Relaxed structures from a DFT study of these cases:
- the reaction Zr(OiPr)* + F* + iPrOH(g) → Zr(OiPr)2* + HF(g) at a top Zr atom (originally bonded to 6 F; already out on the surface, 6.4 Å from its lattice site) on fluorinated monoclinic ZrO2(-111), with 18.0 F per nm²
- the reaction Zr(OiPr)2* + 2 F* → Zr vacancy + ZrF2(OiPr)2(g) at a top Zr atom (originally bonded to 6 F; already out on the surface, 6.4 Å from its lattice site) on fluorinated monoclinic ZrO2(-111), with 18.0 F per nm²
- the reaction Zr* + 4 F* → Zr vacancy + ZrF4(g) at a top Zr atom (originally bonded to 6 F; already out on the surface, 6.4 Å from its lattice site) on fluorinated monoclinic ZrO2(-111), with 18.0 F per nm²
- the reaction Zr* + 4 F* + 2 iPrOH(g) → Zr vacancy + ZrF2(OiPr)2(g) + 2 HF(g) at a top Zr atom (originally bonded to 6 F; already out on the surface, 6.4 Å from its lattice site) on fluorinated monoclinic ZrO2(-111), with 18.0 F per nm²
- a top Zr atom (originally bonded to 6 F; already out on the surface, 6.4 Å from its lattice site) carrying 1 OiPr (the surface has 1 F fewer) on fluorinated monoclinic ZrO2(-111), with 18.0 F per nm²
- a top Zr atom (originally bonded to 6 F; already out on the surface, 6.4 Å from its lattice site) carrying 2 OiPr (the surface has 2 F fewer) on fluorinated monoclinic ZrO2(-111), with 18.0 F per nm²

They can include metastable forms and reference structures, such as a clean host or a free molecule. Learned potentials proposed many of the starting structures, and made any amorphous part.

A slab (C6F46H14O50Zr36), relaxed in r2SCAN+rVV10 with the first 48 atoms held:
152
Lattice="11.9703 0 0 -4.9808 11.1149 0 0 0 30" pbc="T T F"
F 9.416 1.998 6.005
F 3.769 5.708 6.004
F -1.879 9.416 6
F 6.556 1.361 6.582
F 0.907 5.067 6.582
F 7.224 8.771 6.582
F 2.499 2.951 6.812
F 8.819 6.657 6.812
F 3.168 10.36 6.813
F -0.054 2.424 6.918
F 6.268 6.127 6.92
F 0.618 9.832 6.919
F 1.662 0.015 7.116
F 7.983 3.722 7.116
F 2.332 7.427 7.116
F 10.669 0.321 7.457
F 5.018 4.027 7.457
F -0.633 7.733 7.457
Zr 9.733 2.516 7.792
Zr 4.082 6.221 7.793
Zr -1.568 9.925 7.79
O 4.276 0.652 7.855
O -1.375 4.358 7.854
O 4.945 8.062 7.856
Zr 6.382 0.217 8.083
Zr 0.73 3.923 8.081
Zr 7.05 7.628 8.082
Zr 3.832 2.529 8.253
Zr -1.818 6.235 8.253
Zr 4.502 9.94 8.254
F 8.421 0.907 8.529
F 2.77 4.612 8.528
F -2.88 8.319 8.529
Zr 0.496 0.382 8.725
Zr 6.815 4.087 8.724
Zr 1.165 7.793 8.724
F 1.828 2.098 8.913
F 8.149 5.802 8.914
F 2.499 9.507 8.915
O 5.924 2.207 8.965
O 0.273 5.912 8.964
O 6.593 9.617 8.966
O -0.662 2.122 9.224
O 5.658 5.827 9.225
O 0.008 9.533 9.225
O 8.57 3.279 9.473
O 2.92 6.984 9.473
O -2.73 10.69 9.473
O 3.844 2.951 10.211
O -1.807 6.661 10.202
O 4.531 10.401 10.189
O 1.011 3.932 10.54
O 7.34 7.629 10.543
O 6.658 0.25 10.552
O 0.229 0.309 10.817
O 6.555 4.006 10.825
O 0.89 7.704 10.84
Zr 6.208 9.426 11.133
Zr 5.539 2.045 11.166
Zr -0.092 5.737 11.163
O 4.913 7.863 11.242
O 4.244 0.456 11.333
Zr -0.255 2.357 11.287
O -1.396 4.157 11.318
Zr 0.401 9.771 11.348
Zr 6.039 6.073 11.362
Zr 8.622 3.558 11.481
Zr 2.963 7.242 11.531
Zr -2.688 10.981 11.522
O 9.758 1.754 11.619
O 4.09 5.429 11.597
O -1.577 9.16 11.611
Zr 8.448 0.158 11.759
Zr 2.807 3.847 11.824
Zr -2.851 7.56 11.776
O 2.472 9.308 12.029
O 1.766 1.888 12.092
O 8.095 5.575 12.109
O -3.981 9.408 12.316
O 7.361 2.014 12.365
O 1.68 5.672 12.36
O 4.507 2.885 12.719
O -1.179 6.618 12.687
O 5.17 10.291 12.683
F -0.198 2.756 13.364
O 6.072 6.506 13.418
O 0.498 10.094 13.401
O 3.337 7.481 13.618
F 8.924 3.751 13.664
O -2.343 11.11 13.802
O 8.089 0.027 13.866
O -3.27 7.46 13.934
O 2.445 3.738 13.958
F 0.804 7.577 14.108
Zr 7.678 5.518 14.216
Zr 2.239 9.216 14.164
O 0.19 0.181 14.251
Zr 1.45 1.813 14.298
O 6.526 3.841 14.325
F 0.016 5.225 14.537
Zr -3.561 9.492 14.496
F 5.683 1.363 14.62
Zr 7.73 2.078 14.592
Zr 2.02 5.744 14.69
Zr -1.236 6.977 14.738
Zr 5.251 10.967 14.656
Zr 4.551 3.451 14.778
F 6.352 8.86 14.778
O 9.703 1.704 14.99
O 4.118 5.386 15.031
O -1.556 8.989 14.982
Zr -0.62 10.792 15.071
Zr 4.891 7.234 15.176
F 3.335 1.736 15.341
F 4.044 9.33 15.344
F 9.399 5.59 15.467
F 6.75 6.316 15.838
F 1.157 9.81 15.79
F 2.612 7.411 15.857
F 0.721 2.298 15.981
F 7.616 0.928 16.288
F 8.197 3.295 16.282
F 1.887 4.87 16.371
F -0.275 6.984 16.41
F -3.715 9.916 16.355
F 5.151 3.111 16.569
F 10.399 0.017 16.76
F -0.84 10.963 16.944
F 4.97 7.569 17.039
Zr 9.438 1.85 17.298
H -0.154 4.704 17.345
O -1.29 3.117 17.891
H 2.156 10.238 18.088
C -0.521 4.257 18.269
H -2.274 5.512 18.363
H 5.915 1.3 18.539
H 1.252 3.073 18.547
O 8.576 1.29 18.885
C -1.423 5.238 18.991
C 0.657 3.797 19.103
H 3.547 9.776 19.093
C 2.56 10.242 19.101
H -0.869 6.147 19.228
H 1.293 4.65 19.343
C 7.613 0.548 19.633
C 6.281 1.27 19.567
H 1.901 9.639 19.728
H 6.378 2.292 19.934
H -1.8 4.801 19.919
H 0.311 3.341 20.033
H 5.541 0.75 20.177
H 7.977 0.536 20.667

A slab (C6F46H14O50Zr36), relaxed in r2SCAN+rVV10 with the first 48 atoms held:
152
Lattice="11.9703 0 0 -4.9808 11.1149 0 0 0 30" pbc="T T F"
F 9.416 1.998 6.005
F 3.769 5.708 6.004
F -1.879 9.416 6
F 6.556 1.361 6.582
F 0.907 5.067 6.582
F 7.224 8.771 6.582
F 2.499 2.951 6.812
F 8.819 6.657 6.812
F 3.168 10.36 6.813
F -0.054 2.424 6.918
F 6.268 6.127 6.92
F 0.618 9.832 6.919
F 1.662 0.015 7.116
F 7.983 3.722 7.116
F 2.332 7.427 7.116
F 10.669 0.321 7.457
F 5.018 4.027 7.457
F -0.633 7.733 7.457
Zr 9.733 2.516 7.792
Zr 4.082 6.221 7.793
Zr -1.568 9.925 7.79
O 4.276 0.652 7.855
O -1.375 4.358 7.854
O 4.945 8.062 7.856
Zr 6.382 0.217 8.083
Zr 0.73 3.923 8.081
Zr 7.05 7.628 8.082
Zr 3.832 2.529 8.253
Zr -1.818 6.235 8.253
Zr 4.502 9.94 8.254
F 8.421 0.907 8.529
F 2.77 4.612 8.528
F -2.88 8.319 8.529
Zr 0.496 0.382 8.725
Zr 6.815 4.087 8.724
Zr 1.165 7.793 8.724
F 1.828 2.098 8.913
F 8.149 5.802 8.914
F 2.499 9.507 8.915
O 5.924 2.207 8.965
O 0.273 5.912 8.964
O 6.593 9.617 8.966
O -0.662 2.122 9.224
O 5.658 5.827 9.225
O 0.008 9.533 9.225
O 8.57 3.279 9.473
O 2.92 6.984 9.473
O -2.73 10.69 9.473
O 3.832 2.948 10.212
O -1.793 6.654 10.218
O 4.531 10.413 10.186
O 6.656 0.232 10.518
O 7.331 7.655 10.532
O 1.024 3.942 10.569
O 0.23 0.306 10.828
O 6.545 4.011 10.842
O 0.903 7.704 10.849
Zr 5.539 2.033 11.145
Zr 6.216 9.44 11.143
Zr -0.105 5.733 11.166
O 4.899 7.881 11.249
O 4.248 0.45 11.303
Zr -0.268 2.358 11.29
O -1.386 4.156 11.326
Zr 6.035 6.082 11.338
Zr 0.39 9.784 11.343
Zr 2.967 7.262 11.511
Zr -2.684 10.945 11.533
O 9.759 1.753 11.638
Zr 8.613 3.577 11.553
O 4.048 5.447 11.577
O -1.568 9.133 11.572
Zr 8.455 0.166 11.747
Zr 2.831 3.832 11.828
Zr -2.866 7.569 11.782
O 8.096 5.635 12.035
O 2.457 9.341 12.049
O 1.772 1.87 12.12
O 7.313 1.958 12.323
O -3.982 9.384 12.35
O 1.658 5.688 12.416
O 4.532 2.907 12.721
O 5.133 10.293 12.668
O -1.137 6.598 12.764
F -0.158 2.718 13.376
O 6.026 6.419 13.376
O 0.44 10.067 13.432
O 8.755 3.754 13.642
O 3.244 7.469 13.634
O -2.275 11.08 13.646
O -3.23 7.45 13.911
O 8.105 0.064 13.954
O 2.433 3.721 13.962
Zr 7.688 5.479 14.144
Zr 2.183 9.27 14.146
O 0.181 0.156 14.227
Zr 1.504 1.676 14.226
F 0.764 7.536 14.377
Zr 7.75 2.168 14.507
Zr 2.125 5.767 14.529
F 6.234 8.837 14.517
O 6.5 3.831 14.625
Zr -3.6 9.478 14.619
F 5.661 1.364 14.676
F 0.005 5.125 14.719
Zr 5.232 10.887 14.686
F 9.841 1.745 14.792
Zr 4.542 3.428 14.831
Zr -1.303 6.978 14.774
O 4.102 5.385 14.956
O -1.511 8.932 15.102
Zr 4.912 7.226 15.208
Zr -0.703 10.814 15.172
F 3.326 1.75 15.306
F 3.981 9.267 15.344
F 9.304 5.599 15.489
F 6.704 6.272 15.79
F 1.184 9.875 15.806
F 0.622 2.557 15.894
F 2.685 7.246 15.934
F -2.894 10.959 15.951
F 7.966 8.645 16.29
F 7.712 1.766 16.366
F 1.867 4.834 16.362
F 5.765 10.74 16.516
F 4.727 3.276 16.732
O -0.539 6.373 16.76
F 10.074 3.528 16.902
Zr -0.14 4.28 16.89
F 4.432 0.029 17.036
F 5.01 7.55 17.065
H -1.879 8.68 17.647
H 0.67 8.621 17.761
H -2.802 7.192 17.94
H 2.682 2.331 18.009
C -0.655 6.963 18.112
C -1.925 7.767 18.24
H 1.495 7.141 18.278
C 0.599 7.749 18.411
O 0.515 3.867 18.596
H 1.33 1.366 18.651
H 3.066 4.679 18.85
H -0.718 6.104 18.797
C 2.105 2.091 18.905
H -2.057 8.061 19.282
H 0.568 8.102 19.444
C 1.503 3.349 19.502
H 2.789 1.629 19.619
C 2.535 4.426 19.77
H 2.065 5.326 20.171
H 0.96 3.106 20.422
H 3.267 4.068 20.495

A slab (C6F46H14O50Zr36), relaxed in r2SCAN+rVV10 with the first 48 atoms held:
152
Lattice="11.9703 0 0 -4.9808 11.1149 0 0 0 30" pbc="T T F"
F 9.416 1.998 6.005
F 3.769 5.708 6.004
F -1.879 9.416 6
F 6.556 1.361 6.582
F 0.907 5.067 6.582
F 7.224 8.771 6.582
F 2.499 2.951 6.812
F 8.819 6.657 6.812
F 3.168 10.36 6.813
F -0.054 2.424 6.918
F 6.268 6.127 6.92
F 0.618 9.832 6.919
F 1.662 0.015 7.116
F 7.983 3.722 7.116
F 2.332 7.427 7.116
F 10.669 0.321 7.457
F 5.018 4.027 7.457
F -0.633 7.733 7.457
Zr 9.733 2.516 7.792
Zr 4.082 6.221 7.793
Zr -1.568 9.925 7.79
O 4.276 0.652 7.855
O -1.375 4.358 7.854
O 4.945 8.062 7.856
Zr 6.382 0.217 8.083
Zr 0.73 3.923 8.081
Zr 7.05 7.628 8.082
Zr 3.832 2.529 8.253
Zr -1.818 6.235 8.253
Zr 4.502 9.94 8.254
F 8.421 0.907 8.529
F 2.77 4.612 8.528
F -2.88 8.319 8.529
Zr 0.496 0.382 8.725
Zr 6.815 4.087 8.724
Zr 1.165 7.793 8.724
F 1.828 2.098 8.913
F 8.149 5.802 8.914
F 2.499 9.507 8.915
O 5.924 2.207 8.965
O 0.273 5.912 8.964
O 6.593 9.617 8.966
O -0.662 2.122 9.224
O 5.658 5.827 9.225
O 0.008 9.533 9.225
O 8.57 3.279 9.473
O 2.92 6.984 9.473
O -2.73 10.69 9.473
O 3.843 2.954 10.207
O -1.814 6.643 10.207
O 4.528 10.41 10.188
O 1.008 3.937 10.535
O 7.33 7.625 10.547
O 6.673 0.255 10.553
O 0.23 0.304 10.823
O 6.551 4.007 10.817
O 0.895 7.702 10.846
Zr 6.207 9.438 11.148
Zr 5.557 2.036 11.157
Zr -0.101 5.739 11.154
O 4.253 0.461 11.285
Zr -0.263 2.355 11.283
O -1.394 4.155 11.344
Zr 6.023 6.073 11.338
O 4.903 7.867 11.252
Zr 0.396 9.787 11.351
Zr 8.612 3.547 11.488
Zr 2.955 7.26 11.537
Zr -2.685 10.954 11.532
O 9.769 1.762 11.617
O 4.057 5.444 11.586
O -1.572 9.137 11.573
Zr 8.454 0.173 11.781
Zr 2.798 3.849 11.804
Zr -2.862 7.57 11.781
O 2.456 9.328 12.04
O 1.744 1.893 12.106
O 8.077 5.564 12.107
O -3.972 9.379 12.344
O 7.383 2.03 12.371
O 1.648 5.664 12.402
O 4.522 2.93 12.686
O -1.16 6.621 12.703
O 5.137 10.29 12.663
F -0.187 2.773 13.391
O 6.016 6.431 13.406
O 0.459 10.09 13.412
O 2.735 0.031 13.618
O 3.283 7.491 13.638
F 9.053 3.843 13.727
O 8.098 0.038 13.922
O 2.431 3.71 13.933
O -3.257 7.44 13.923
O 0.191 0.16 14.121
Zr 1.538 1.671 14.232
Zr 7.635 5.556 14.188
F 0.787 7.505 14.17
Zr 2.192 9.256 14.162
O 6.595 3.807 14.372
F 5.623 1.38 14.522
F 6.243 8.811 14.55
F -0.174 5.044 14.625
Zr 2.034 5.702 14.645
Zr -3.628 9.512 14.627
Zr 4.576 3.463 14.712
Zr -1.259 7.108 14.708
Zr 5.249 10.927 14.677
Zr 7.727 2.041 14.783
O 9.814 1.748 14.897
O 4.077 5.381 14.992
O -1.566 9.044 14.982
Zr -0.683 10.859 15.145
Zr 4.841 7.256 15.204
F 3.35 1.836 15.329
F 3.974 9.305 15.383
F -2.49 5.559 15.477
Zr -1.397 3.558 15.739
F 0.388 2.385 15.786
F 6.677 6.279 15.82
F 1.065 9.714 15.784
F 2.622 7.281 15.911
F -2.958 11.073 15.898
F 7.347 0.935 16.291
O 8.556 3.339 16.325
F 1.753 4.771 16.295
F 8.086 8.61 16.296
F -0.372 6.893 16.41
F 5.131 3.171 16.54
F 5.917 10.697 16.471
F 4.454 0.12 16.991
F 4.944 7.525 17.069
O -0.85 3.977 17.457
H 6.942 3.118 17.575
C 7.996 3.354 17.709
H 7.584 5.483 17.721
H 8.502 1.285 18.114
H 1.644 3.172 18.159
C 8.124 4.74 18.302
H 9.165 5.049 18.394
H 1.075 5.685 18.353
C 8.642 2.27 18.55
H 0.423 1.967 18.616
H 9.706 2.447 18.695
C 0.829 2.953 18.848
C -0.239 4.024 18.763
H -0.525 6.159 18.936
C 0.271 5.422 19.038
H 7.686 4.725 19.302
H 8.166 2.269 19.532
H -1.047 3.795 19.467
H 1.23 2.929 19.863
H 0.649 5.459 20.061

A slab (C6F46H14O50Zr36), relaxed in r2SCAN+rVV10 with the first 48 atoms held:
152
Lattice="11.9703 0 0 -4.9808 11.1149 0 0 0 30" pbc="T T F"
F 9.416 1.998 6.005
F 3.769 5.708 6.004
F -1.879 9.416 6
F 6.556 1.361 6.582
F 0.907 5.067 6.582
F 7.224 8.771 6.582
F 2.499 2.951 6.812
F 8.819 6.657 6.812
F 3.168 10.36 6.813
F -0.054 2.424 6.918
F 6.268 6.127 6.92
F 0.618 9.832 6.919
F 1.662 0.015 7.116
F 7.983 3.722 7.116
F 2.332 7.427 7.116
F 10.669 0.321 7.457
F 5.018 4.027 7.457
F -0.633 7.733 7.457
Zr 9.733 2.516 7.792
Zr 4.082 6.221 7.793
Zr -1.568 9.925 7.79
O 4.276 0.652 7.855
O -1.375 4.358 7.854
O 4.945 8.062 7.856
Zr 6.382 0.217 8.083
Zr 0.73 3.923 8.081
Zr 7.05 7.628 8.082
Zr 3.832 2.529 8.253
Zr -1.818 6.235 8.253
Zr 4.502 9.94 8.254
F 8.421 0.907 8.529
F 2.77 4.612 8.528
F -2.88 8.319 8.529
Zr 0.496 0.382 8.725
Zr 6.815 4.087 8.724
Zr 1.165 7.793 8.724
F 1.828 2.098 8.913
F 8.149 5.802 8.914
F 2.499 9.507 8.915
O 5.924 2.207 8.965
O 0.273 5.912 8.964
O 6.593 9.617 8.966
O -0.662 2.122 9.224
O 5.658 5.827 9.225
O 0.008 9.533 9.225
O 8.57 3.279 9.473
O 2.92 6.984 9.473
O -2.73 10.69 9.473
O 3.836 2.933 10.207
O -1.818 6.641 10.208
O 4.521 10.382 10.201
O 6.664 0.237 10.549
O 1.006 3.921 10.531
O 7.32 7.656 10.54
O 0.231 0.305 10.821
O 6.545 3.995 10.819
O 0.885 7.687 10.84
Zr 5.566 2.016 11.129
Zr -0.112 5.737 11.162
Zr 6.195 9.447 11.158
O 4.262 0.448 11.333
Zr -0.289 2.35 11.277
O -1.389 4.146 11.327
Zr 6.028 6.082 11.346
O 4.9 7.876 11.288
Zr 0.394 9.757 11.355
O 9.744 1.765 11.5
Zr 8.604 3.553 11.503
Zr 2.948 7.237 11.532
O -1.596 9.132 11.532
Zr -2.682 10.941 11.518
O 4.063 5.426 11.585
Zr 8.452 0.172 11.792
Zr 2.775 3.854 11.789
Zr -2.873 7.568 11.78
O 2.462 9.287 12.024
O 1.743 1.877 12.127
O 8.053 5.609 12.053
O 7.379 1.997 12.349
O 1.642 5.646 12.39
O -3.994 9.403 12.366
O 4.503 2.922 12.667
O -1.166 6.616 12.714
O 5.179 10.402 12.711
F -0.183 2.698 13.449
O 6.034 6.482 13.417
O 0.393 9.878 13.418
F 9.205 4.082 13.623
O 3.299 7.43 13.639
O -2.262 11.089 13.631
O 2.455 3.703 13.934
O -3.272 7.45 13.918
O 2.986 11.045 13.867
O 6.619 3.821 14.082
Zr 1.605 1.654 14.235
Zr 7.684 5.545 14.178
F 0.798 7.388 14.25
Zr 2.172 9.165 14.155
F 5.58 1.164 14.269
O 9.559 1.766 14.316
O 0.167 0.172 14.369
Zr 4.658 3.44 14.604
F 6.215 8.868 14.606
Zr -3.625 9.495 14.618
Zr 7.53 1.937 14.719
F -0.165 4.98 14.687
Zr 2.038 5.638 14.713
Zr 5.143 11.032 14.714
Zr -1.276 7.005 14.754
O 4.12 5.3 15.067
O -1.598 8.96 15.066
Zr 4.874 7.215 15.165
Zr -0.69 10.754 15.168
F 3.451 1.854 15.323
F 3.996 9.337 15.378
F 9.374 5.619 15.544
Zr -1.36 3.181 15.658
F 0.689 2.581 15.796
F 6.665 6.155 15.827
F 1.086 9.682 15.798
F 2.706 7.274 15.914
F -2.819 11.05 15.926
F 8.492 3.315 15.98
F 5.828 2.724 16.112
F 7.75 0.76 16.249
O 10.546 1.209 16.446
F 1.78 4.854 16.419
F 7.957 8.766 16.356
F -0.385 6.9 16.466
F 4.57 0.164 16.968
F 5.05 7.6 17.018
O -1.22 3.936 17.348
H 6.007 9.854 17.33
H 4.294 10.304 17.635
H 0.848 0.449 17.836
C 10.69 0.814 17.843
C 5.329 10.47 17.935
H 0.408 2.117 18.239
H -2.325 6.278 18.16
H 8.507 4.922 18.313
C 0.12 1.074 18.356
H 9.963 1.421 18.392
H 0.159 5.888 18.547
C -1.394 4.41 18.689
C 9.408 5.377 18.726
H 5.436 10.101 18.956
H 0.726 4.307 19.101
C -0.093 5.025 19.162
H 10.34 3.524 19.292
H 0.158 0.825 19.419
H 9.207 5.663 19.76
H -0.199 5.344 20.2
